Computed values

Cu2SnTe3 in Imm2, No. 44 was studied in r²SCAN (remark: without LO-TO splitting), where its highest optical phonon frequency at Γ equals 185 cm⁻¹.

Within GGA-PBEsol, Cu2Te2S in C2/m, No. 12 (-3% isotropic strain within the (001) plane) (remark: without LO-TO splitting) is found to have a highest optical phonon frequency at Γ of 325 cm⁻¹.

CaPbSO6 in P312, No. 149 was studied in LDA (remark: without LO-TO splitting), where its highest optical phonon frequency at Γ equals 721 cm⁻¹.

Within HSE06+D3(BJ), As4S5 in P21/m (at 4 GPa) (remark: without LO-TO splitting) is found to have a highest optical phonon frequency at Γ of 417 cm⁻¹.

Within GGA-PBEsol, Ti6PdPt in Pm-3, No. 200 (remark: without LO-TO splitting) is found to have a highest optical phonon frequency at Γ of 300 cm⁻¹.

Within PET-OMAD-S (machine-learned potential), γ-MoC in P-6m2, No. 187 (+2% isotropic strain within the (10-10) plane) (remark: without LO-TO splitting) is found to have a highest optical phonon frequency at Γ of 555 cm⁻¹.

Within r²SCAN, AgZn3InS5 in P1 (at 2 GPa) (remark: without LO-TO splitting) is found to have a highest optical phonon frequency at Γ of 358 cm⁻¹.

Within GGA-PBEsol, Cu2SnS3 in Imm2, No. 44 (+1% isotropic strain within the (001) plane) (remark: without LO-TO splitting) is found to have a highest optical phonon frequency at Γ of 337 cm⁻¹.

CrB-type ScSi in Cmcm was studied in r²SCAN (remark: without LO-TO splitting), where its highest optical phonon frequency at Γ equals 394 cm⁻¹.

ordered ZnIn1.5Al0.5O4 in R-3m, No. 166 was studied in GGA-PBEsol (remark: without LO-TO splitting), where its highest optical phonon frequency at Γ equals 613 cm⁻¹.

Within GGA-PBEsol, YScAl2N4 in C2/m, No. 12 (remark: without LO-TO splitting) is found to have a highest optical phonon frequency at Γ of 666 cm⁻¹.

Within PET-MAD-S 1.6+D3(BJ) (machine-learned potential), Al2TeS4 in C2/m, No. 12 (using the Ga2TeS4 cell parameters) (remark: without LO-TO splitting) is found to have a highest optical phonon frequency at Γ of 543 cm⁻¹.

Sr2AlAsO6 in Fm-3m, No. 225 (+1% strain applied along the [111] axis) was studied in r²SCAN+D3(BJ)-ATM (remark: without LO-TO splitting), where its highest optical phonon frequency at Γ equals 798 cm⁻¹.

YSc2GaN4 in Cmmm, No. 65 was studied in PET-OMat-S (machine-learned potential) (remark: without LO-TO splitting), where its highest optical phonon frequency at Γ equals 602 cm⁻¹.

Within HSEsol, W2SiP in P4mm (remark: without LO-TO splitting) is found to have a highest optical phonon frequency at Γ of 400 cm⁻¹.

ordered In0.2Ga0.2Al0.6Sb in Imm2, No. 44 was studied in PET-MAD-S 1.6 (machine-learned potential) (remark: without LO-TO splitting), where its highest optical phonon frequency at Γ equals 327 cm⁻¹.